Computed values

Heusler Co2MnSn, (311) surface plane
functional: r²SCAN
work function φ: 4.24 eV

Ti3Rh2Cd3 (P-62m), (11-20) surface plane
functional: r²SCAN
surface formation energy: 1.68 J m⁻²

Ba7B4S13 (C2/c)
functional: r²SCAN
shear modulus G: 20 GPa
Young's modulus of elasticity: 50 GPa

YNiGa2 (Cmcm), (021) surface plane, non-spin-polarized
functional: r²SCAN
work function φ: 3.58 eV

AgCuHgGeTe4 (I-4), (110) surface plane
functional: r²SCAN
surface formation energy: 0.35 J m⁻²

magnesium metasilicate (Pbcn), Ca substituting for Mg
functional: r²SCAN, against HSE06's band edges
donor ionization energy: 5.69 eV
distance of the deepest charge transition level from the closer band edge: 0.94 eV

CuCdGaS3 (Cm), Li on Cd's site
functional: the study of a defect (r²SCAN, against HSE06's band edges)
defect formation enthalpy at mid-gap E_F under the growth conditions most favourable to the defect: -0.12 eV
ΔH_f of the defect at E_F = E_VBM + E_g/2 on its energetically preferred site, in its most favorable growth limit: -0.12 eV

Ge8Se7S (P-1), Zn interstitial defect
functional: the study of a defect in DD-RSH-CAM (with r²SCAN+rVV10's lattice and size correction)
E_C − E_D (DD-RSH-CAM): 0.47 eV
depth of the deepest CTL from the closest band edge (DD-RSH-CAM functional): 0.47 eV